With HSE06, we obtain for a (100) slab of Sr-Mg-Ga compound SrMg4Ga2 [Cmmm] (4.5 Å film) a calculated energy band gap of 0.00 eV.
Calculations on Cd_Sb in Sn2InSbTe5 [P21] (1 in 4) with r²SCAN+rVV10 yield a substitutional energy of -0.09 eV.